MACE-MPA-0 (machine-learned potential) predicts that Na substituting for Ba (site 1 of 2) in KBa2TlI6 (space group R3) (1 in 8) has a substitution energy E_sub of 2.5 eV.
LDA predicts that cubic TiCo15Al16 (space group Fm-3m, no. 225) has a D(E) averaged from about 0.4 eV below to about 0.4 eV above E_F of 0.645 states/eV per atom and a maximum site-projected spin moment of 0.001 μB.
HSE gives hexagonal Mg4Pt2GaGe (space group P-6m2, no. 187) (remark: doubtful: it includes the strain energy of another functional's geometry) a formation enthalpy of -0.7 eV atom⁻¹.
r²SCAN predicts that a Ga-for-Ti substitution (Ga_Ti) in tetragonal Rb2Cu2TiS4 (space group P42/mcm, no. 132) (1 out of 4) has a total spin moment m_s of the cell of 1 μB and a maximum site-projected spin moment of 0.114 μB.
DD-RSH-CAM predicts that monoclinic Lu2GeSiO7 (space group Cm, no. 8) has a theoretical widest band gap in the vicinity of the Fermi level of 8.220 eV and a theoretical gap between the highest occupied and lowest unoccupied levels of 8.220 eV.
HISS predicts that the tetragonal Pt5Au(1 1 0) surface (space group P4/mmm, no. 123) (7.9 Å thick film) (remark: doubtful: it includes the strain energy of another functional's geometry) has a specific surface energy of 1.9 J m-2.
HSE gives a neutral Fe vacancy in CaFeSbO5 (space group C2/c) (32-atom cell, from the pure elements) (remark: doubtful: it includes the strain energy of another functional's geometry) a formation enthalpy of 9.9 eV.
GGA-PBEsol predicts that an Ag-for-Cu substitution (Ag_Cu) (site 1 of 3) in hexagonal Ru2Co3Cu5 (space group P-6m2, no. 187) (dopant: Ag, 6.67%) has a D(E) averaged from about 0.4 eV below to about 0.4 eV above E_F of 0.825 states/eV per atom, a spin polarization near E_F of -11.42 %, a total spin moment m_s of the cell of 9.563 μB and a maximum site-projected spin moment of 1.300 μB.
HSE predicts that tetragonal LiAl3In2S4Se4 (space group P-4, no. 81) has a volume per atom of 25 Å^3/atom.
optPBE-vdW gives an Au-for-Ni substitution (Au_Ni) in cubic Ta3Ni (space group Pm-3n, no. 223) (1 out of 8) a D(E) averaged from about 0.4 eV below to about 0.4 eV above E_F of 1.072 states/eV per atom.
AM05 gives the monoclinic SrScAgTe3(0 1 0) surface (space group P21/m, no. 11) (8.5 Å thick film) an IP of 4.8 eV.
HSE predicts that orthorhombic Sc4AlBiN2 (space group Amm2, no. 38) has a D(E) averaged from about 0.4 eV below to about 0.4 eV above E_F of 0.386 states/eV per atom.
r²SCAN gives the monoclinic Y6SbTe3S2(0 1 0) surface (space group C2/m, no. 12) (18.5 Å thick film) a specific surface energy of 1.0 J m-2.
HSE predicts that tetragonal Mg2CdHg5S8 (space group I-42m, no. 121) has a density ρ of 5.878 g/cm3, an average nearest-neighbour interatomic distance of 2.520 Å, a cell length a of 5.873 Å, a c lattice constant of 23.27 Å, a mean bond length at the Cd site for 4-fold coordination of 2.549 Å and a mean bond length at the Hg site for 4-fold coordination of 2.564 Å.
vdW-DF-cx predicts that triclinic Mn5Os (space group P1, no. 1) has a D(E) averaged from about 0.4 eV below to about 0.4 eV above E_F of 1.284 states/eV per atom.
GGA-PBEsol predicts that a neutral Nb vacancy defect (Vac_Nb) (site 2 of 3) in trigonal Nb10Si7 (space group P-31m, no. 162) (34 atoms/cell) (remark: doubtful: the average over energy may be far from the value at the Fermi level itself, and can even change the other way) has a D(E) averaged from about 0.4 eV below to about 0.4 eV above E_F of 0.511 states/eV per atom.
SOGGA predicts that tetragonal Ba2UMnS4O2 (space group I4/mmm, no. 139) (remark: doubtful: the cell and its end members may not have kept one structure) has a Ba2UMnO6–Ba2UMnS6 mixing energy (Fm-3m endmembers as reference) of -50.17 meV atom⁻¹.
GGA-PBEsol gives a Cl-for-F substitution (Cl_F) in alpha-cristobalite BeF2 (1 out of 16) a substitution energy E_sub of 2.8 eV.
HSE gives a neutral Au vacancy defect (Vac_Au) in orthorhombic Ba2AuZn3 (space group Fmmm, no. 69) (36-atom cell, μ_i = μ_i(pure element)) (remark: doubtful: it includes the strain energy of another functional's geometry) a formation enthalpy of 1.7 eV.
r²SCAN predicts that a P-for-Sn substitution (P_Sn) in orthorhombic Sr2SnO4 (space group Cmce, no. 64) (dopant: P, 25%) has a cell length a of 5.643 Å, a b-axis lattice constant of 12.57 Å, a c lattice constant of 5.685 Å, an average nearest-neighbor distance at the 6-coordinate dopant site of 1.780 Å and a volume change per atom of -3.123 %.
r²SCAN gives the tetragonal Mg4Bi2N(1 0 0) surface (space group I4/mmm, no. 139) (10.9 Å thick film) an average nearest-neighbour interatomic distance of 2.390 Å, a geometric slab thickness excluding atomic radii of 9.137 Å and a shortest interatomic distance d_min of 2.117 Å.
SevenNet-l3i5 (machine-learned potential) gives the tetragonal RhCoP(1 0 0) surface (space group P4/nmm, no. 129) (8.7 Å thick film) a specific surface energy of 1.8 J m-2.
GGA-PBEsol predicts that a neutral Mg antisite on the Sc site (Mg_Sc) in tetragonal Mg7Sc (space group I4/mmm, no. 139) (72 atoms/cell) has a D(E) averaged from about 0.4 eV below to about 0.4 eV above E_F of 0.548 states/eV per atom.
GGA-PBEsol gives the cubic PtAg3(3 1 1) surface (space group Pm-3m, no. 221) (6.0 Å thick film) a D(E) averaged from about 0.2 eV below to about 0.2 eV above E_F of 0.315 states/eV per atom.